[PBE] monoclinic Ni3IrGe4 (P21/m): density of states within about 0.4 eV of the Fermi energy = 0.366 states/eV per atom
[optB88-vdW] tetragonal CoAgCaAs2 (I-4m2), (001) in-plane biaxial strain of -1.5%: density of states within about 0.4 eV of the Fermi energy = 0.738 states/eV per atom, maximum atom-resolved spin moment = 1.244 Bohr magnetons